DFT results

formula	case	theory	electron work function [eV]
CuAl2-type chromium diantimonide(101) surface	4.2-Å-thick slab	r²SCAN	4.02